First-principles data

With r2SCAN+rVV10, we obtain for an MFM capacitor at V = 0 (film: Pca21 HfO<sub>2</sub> (001), both electrodes: TiN (111) with Ti termination) (monodomain film 10 cation layers thick, rock-salt TiN strained into registry with it, atomically sharp interfaces, cubic fluorite taken as zero polarization, layer count starting next to the electrode that P points away from) (remark: not checked against measurements) a cation–anion polar displacement along the film normal in cation plane 2 of 0.28 Å, a cation–anion polar displacement along the film normal in cation plane 3 of 0.29 Å, a cation–anion polar displacement along the film normal in cation plane 4 of 0.29 Å, a cation–anion polar displacement along the film normal in cation plane 5 of 0.29 Å, a cation–anion polar displacement along the film normal in cation plane 6 of 0.29 Å and a cation–anion polar displacement along the film normal in cation plane 7 of 0.29 Å.